We ran r²SCAN+rVV10 on Al substituting for Ga in MnFeNiGa (F-43m) (1 in 8) and found that its density of states within about 0.4 eV of the Fermi level is 0.613 states/eV per atom, its spin polarisation near the Fermi level is 57.76 %, its net spin moment of the cell is 32.71 μB and its largest spin moment on one atom is 3.209 μB.
When Cr on the Nb site (site 2 of 3) in tetragonal TiNb7 (I4/mmm) (1 in every 28 substituted) is calculated with r2SCAN, the lattice constant a is 4.649 Å, the lattice constant c is 13.10 Å, the mean distance from the doped site to its 8 nearest neighbours is 2.761 Å and the change in volume per atom is -1.144 %.
When a (101)-oriented tetragonal CeSbTe surface (P4/nmm) (t_film = 7.8 Å) is calculated with SevenNet-0 (machine-learned potential), the surface energy is 0.50 J/m².
When a (11-20)-oriented trigonal Cs3F2Cl surface (P-3m1) (t_film = 11.0 Å) is calculated with LDA, the ionization energy is 5.31 eV.
We ran r2SCAN on a (001)-oriented tetragonal CaCoF4 surface (I41/a) (t_film = 8.2 Å) and found that its ionization energy is 5.77 eV.
When a (100)-oriented tetragonal PuPt2Si2 surface (P4/nmm) (t_film = 8.4 Å) is calculated with r2SCAN (remark: not the ground state; doubtful: it includes the strain energy of another functional's geometry), the surface energy is 1.35 J/m².
When tetragonal ScRh2CoC (P4/mmm) is calculated with PBEsol, the density of states within about 0.4 eV of the Fermi level is 0.403 states/eV per atom.
We ran HSE06 on a (010) thin film of FeCoSi (around 7 angstroms thick, outermost cobalt swapped out for hafnium) and found that its magnetic moment is 0.93 μB per atom.